At the r²SCAN level, PtZnF6 [No. 148] (lattice parameters set to PtHgF6 values) (remark: doubtful: two programs disagree under PBEsol) shows a refractive index difference ne − no of 0.063.

At the PBEsol level, HfZrGe2O8 [I-4] shows a refractive index difference ne − no of -0.063.

According to PBEsol, SnHfO3 [R3m] has a refractive index difference ne − no of -0.086.

At the PBEsol level, LuGaB2O6 [No. 148] shows a refractive index difference ne − no of -0.099.

According to PBEsol, Zn4TeSe3 [P-43m] has a refractive index difference ne − no of 0.000.

At the N12 level, ordered Al0.25In0.75N [No. 215] shows a refractive index difference ne − no of 0.000.

According to PBEsol, MoO3 [P63] (remark: doubtful: two programs disagree under PBEsol) has a refractive index difference ne − no of -0.052.

At the PBEsol level, MgBeZn4S6 [No. 156] shows a refractive index difference ne − no of -0.009.